Computed values

DFT-PBEsol gives tetragonal F4HgSr in P4/mmm (superlattice with 1/1 periodicity) (remark: doubtful) an orientationally averaged effective hole mass (harmonic average) of 2.213 m0.
HSE03 gives cubic AgCd2Sc in Fm-3m a bulk modulus K of 72 GPa.
DFT-r2SCAN predicts that rhombohedral Ag2BaMg in R-3m has a mass per unit volume of 5.472 g cm⁻³, a mean nearest-neighbour (NN) spacing of 2.959 Å, a cell parameter a of 4.835 Å, a length of lattice vector c of 16.97 Å and a mean distance d_avg of the 10 nearest atoms from the Ag site of 3.164 Å.
SevenNet-0 (machine-learned potential) gives trigonal AgF6GeTl in P312 (ε_biax = -4.5% in the (0001) plane) a mean atomic volume of 18.5 Å3/atom.
DFT-r2SCAN predicts that triclinic Cd2MgTe5Zn2 in P1 has an orientationally averaged effective hole mass (harmonic average) of 0.269 m0, a VRH shear modulus G of 17.47 GPa, a Hill Young's modulus EH of 46.17 GPa, a highest zone-center phonon frequency of the computed cell of 248.3 cm^-1, an enthalpy of mixing ΔH_mix from the I-4 end members MgZn4Te5 and MgCd4Te5 of 3.063 meV atom⁻¹ and a Poisson's ratio νH in the Hill approximation of 0.321.
DFT-r2SCAN predicts that orthorhombic CuIrW2 in Cmmm has an electron-phonon coupling strength λ of 0.515 and an electron mean free path at 300 K of 6.509 nm.
DFT-PBEsol gives tetragonal PtTa in P4/nmm a bulk modulus K of 254 GPa.
HSE06+D3(BJ) predicts that Ga4Te3Se in Pm (+3% shear strain between [100] and [010]) has a lowest optical phonon frequency at Γ (imaginary shown as negative) of 49.80 cm^-1.